Calculated properties

At the r2SCAN+U level, Na2LiCrF6 (space group Fm-3m) shows a crystal density of 3.21 g/cm³.

At the DFT-r2SCAN level, NaBiPo2 (space group R-3m) shows a crystal density of 7.61 g/cm³, a ΔE vs. competing phases of -20 meV atom⁻¹ and a cohesive energy (E_coh) of 2.41 eV per atom.

According to r2SCAN+rVV10, LaHfN2 (space group R-3m) has a crystal density of 10.10 g/cm³, a ΔE vs. competing phases of -17 meV atom⁻¹, a cohesive energy (E_coh) of 6.99 eV per atom and a DOS(EF) of 0.26 per eV per atom.

According to r2SCAN+rVV10, Ge2SbTe3Cl (space group R3m) has a crystal density of 5.73 g/cm³, a ΔE vs. competing phases of 53 meV atom⁻¹ and a cohesive energy (E_coh) of 3.05 eV per atom.

According to r2SCAN+rVV10, SbOCl (antimony chloride oxide) (space group C2/m) has a crystal density of 4.45 g/cm³, a ΔE vs. competing phases of 8 meV atom⁻¹ and a cohesive energy (E_coh) of 3.65 eV per atom. Experimentally, SbOCl (P21/c) has a density of 4.36 g/cm³ (single crystal, X-ray density from cell, X-ray diffraction).

At the r2SCAN+rVV10 level, Y2Ni2I (space group Cmcm) shows a crystal density of 6.16 g/cm³, a ΔE vs. competing phases of 2 meV atom⁻¹, a cohesive energy (E_coh) of 4.71 eV per atom and a DOS(EF) of 0.81 per eV per atom.

At the DFT-r2SCAN level, Li16In2S7 (space group I4/mmm) shows a crystal density of 2.30 g/cm³, a ΔE vs. competing phases of 42 meV atom⁻¹, a cohesive energy (E_coh) of 3.32 eV per atom and a DOS(EF) of 0.07 per eV per atom.

According to r2SCAN+D4, AgHgSBr (space group Pmma) has a crystal density of 6.58 g/cm³ and a ΔE vs. competing phases of -19 meV atom⁻¹. When AgHgSBr (orthorhombic) is measured, the density is 6.59 g/cm³ (X-ray density).

According to r2SCAN+rVV10, Zr2Pb2AsS2 (space group R-3m) has a crystal density of 7.10 g/cm³, a cohesive energy (E_coh) of 5.01 eV per atom and a DOS(EF) of 0.409 per eV per atom.

At the DFT-PBEsol level, HfH (hafnium monohydride) (space group R-3m) shows a crystal density of 12.11 g/cm³ and a DOS(EF) of 0.51 per eV per atom.

At the r2SCAN+rVV10 level, Cs6OSe2 (space group Fm-3m) shows a crystal density of 4.84 g/cm³, a ΔE vs. competing phases of -22 meV atom⁻¹ and a cohesive energy (E_coh) of 2.73 eV per atom.

According to r2SCAN+rVV10, anti-ReO3-type trisodium nitride has a crystal density of 1.33 g/cm³, a ΔE vs. competing phases of 260 meV atom⁻¹, a cohesive energy (E_coh) of 1.86 eV per atom and a DOS(EF) of 0.11 per eV per atom.

According to r2SCAN+rVV10, La2CoN3 (space group Immm) has a crystal density of 7.16 g/cm³, a cohesive energy (E_coh) of 5.77 eV per atom and a DOS(EF) of 0.235 per eV per atom.

According to DFT-r2SCAN, CsCu3S2 (space group P-3m1) has a crystal density of 3.93 g/cm³, a ΔE vs. competing phases of -36 meV atom⁻¹ and a cohesive energy (E_coh) of 3.67 eV per atom.

According to r2SCAN+rVV10, RbBr3 (rubidium tribromide) (space group P4/mmm) has a crystal density of 2.89 g/cm³ and a cohesive energy (E_coh) of 2.26 eV per atom.

At the DFT-r2SCAN level, ThFe2SiC (space group Cmcm) shows a crystal density of 8.65 g/cm³, a ΔE vs. competing phases of -18 meV atom⁻¹, a cohesive energy (E_coh) of 5.92 eV per atom and a DOS(EF) of 0.45 per eV per atom.

At the DFT-PBE level, Mo3Re (space group Pm-3n) shows a crystal density of 12.51 g/cm³, a ΔE vs. competing phases of 9 meV atom⁻¹, a cohesive energy (E_coh) of 6.69 eV per atom and a DOS(EF) of 0.79 per eV per atom.

At the DFT-PBEsol level, Ni2BeSi2 (space group P-3m1) shows a crystal density of 5.43 g/cm³ and a DOS(EF) of 0.22 per eV per atom.

According to r2SCAN+rVV10, RbHgSeBr (space group C2221) has a crystal density of 5.84 g/cm³, a ΔE vs. competing phases of 57 meV atom⁻¹ and a cohesive energy (E_coh) of 2.50 eV per atom.

According to DFT-r2SCAN, NaLiTl (space group P-3m1) has a crystal density of 5.47 g/cm³, a cohesive energy (E_coh) of 1.74 eV per atom and a DOS(EF) of 0.28 per eV per atom.

According to DFT-r2SCAN, Ti2B2N (space group R-3m) has a crystal density of 4.90 g/cm³, a ΔE vs. competing phases of 25 meV atom⁻¹, a cohesive energy (E_coh) of 6.73 eV per atom and a DOS(EF) of 0.20 per eV per atom.

At the DFT-PBE level, Li2Pd2Sn (space group R-3m) shows a crystal density of 7.17 g/cm³, a ΔE vs. competing phases of 22 meV atom⁻¹, a cohesive energy (E_coh) of 3.32 eV per atom and a DOS(EF) of 0.33 per eV per atom.

At the DFT-r2SCAN level, NaRhO2 (space group P63/mmc) shows a crystal density of 6.03 g/cm³, a ΔE vs. competing phases of 21 meV atom⁻¹ and a cohesive energy (E_coh) of 4.38 eV per atom.

According to DFT-r2SCAN, ScOBr (scandium oxide bromide) (space group Pmmn) has a crystal density of 3.72 g/cm³, a ΔE vs. competing phases of -38 meV atom⁻¹ and a cohesive energy (E_coh) of 5.79 eV per atom.